DFT results

InSiTe₃ (space group No. 162) by r2SCAN+rVV10 → vibrational free energy F_vib at T = 50 K 26 meV atom⁻¹, vibrational free energy F_vib at T = 100 K 19 meV atom⁻¹, vibrational free energy F_vib at T = 200 K -8 meV atom⁻¹, vibrational free energy F_vib at T = 298 K -46 meV atom⁻¹, vibrational free energy F_vib at T = 600 K -204 meV atom⁻¹, vibrational free energy F_vib at T = 1000 K -474 meV atom⁻¹